Computed values

Q: What does r2SCAN+rVV10 give for the CrN2W (11-20) surface in R3m (8.5 Å thick film) (remark: not the ground state)?
A: The net magnetic moment μ is 0.83 μB/atom.

Q: What does GGA-PBEsol give for Fe5Pt4 in I4/mmm?
A: The net magnetic moment μ is 1.67 μB/atom.

Task: estimate the r²SCAN result for ScTa2VRu4 in P4/mmm.
Answer: net magnetic moment μ 0.23 μB/atom

Q: What does GGA-PBEsol give for the Cl6MnRbV (11-20) surface in P312 (6.3 Å thick film)?
A: The net magnetic moment μ is 0.78 μB/atom.